{"compound": "the reaction Co(Me-amd)2* → Co(CH3NC(CH3)NCH2)(Me-amd)* + H* on Co/Si-terminated CoSi(100) precovered with 2.6 Me-amd per nm²", "system": "1.56 nm² cell, Me-amd: N,N'-dimethylacetamidinate", "method": "r²SCAN+rVV10//rev-vdW-DF2", "remark": "the same calculation in rev-vdW-DF2 missed its lab check on clean surfaces' barriers; the surface itself rearranges; the energy of spin polarization is rev-vdW-DF2's; the layer rearranges into a higher form than its reference, and a lower one may exist; any barrier to entering the layer is left out; the slab's lower magnetic state isn't used; may be bound too weakly, as this method favours another spin", "transition-state energy relative to the gas-phase reactant [eV]": -0.50}
{"compound": "AlN(0001), with three F for every four top Al atoms", "system": "C atom (bonded to 2 O and C) of intact adsorbed acetic acid, coverage 1.00 per nm²", "method": "r²SCAN+rVV10", "remark": "the slab has an unscreened polarization field; a bond of the surface opens", "length of the shortest carbon–oxygen bond [Å]": 1.23, "length of the longest carbon–oxygen bond [Å]": 1.37, "C-C bond distance [Å]": 1.47, "height h above the top non-H atom of the adsorbate-free slab [Å]": 0.6}
{"compound": "fluorinated bixbyite In₂O₃(111) with 3.4 F/nm²", "system": "ligand transfer F* + AlCl(CH3)2 → Cl* + AlF(CH3)2, which hands Cl to a top In atom (originally bonded to 3 O and 3 F), 1.78 nm² cell", "method": "ωB97M-V//r²SCAN+rVV10", "remark": "not checked against measurements", "energy of the lowest-energy bound state located relative to the separated reactants [eV]": -2.99, "ΔE_rxn from the most strongly bound state found to the separated products [eV]": 2.34}
{"compound": "Cr adatom defect on a suspended 1T-HfS₂ monolayer", "method": "DFT-HSE06", "remark": "depends on the cell's size; such values missed their lab check", "(−2/−1) level relative to the valence band maximum [eV]": 2.60, "(−2/−1) level's depth below the conduction band minimum [eV]": -0.42, "(-1/-2) charge transition level relative to the vacuum level [eV]": -4.46}